Computed values

| Compound | Symmetry | Functional | Remark | V/N [Å3/atom] |
|---|---|---|---|---|
| La4RuNi3 | No. 25 | r²SCAN | doubtful: it relaxed to a cell whose proportions differ from the given one's by over 8% | 22.9 |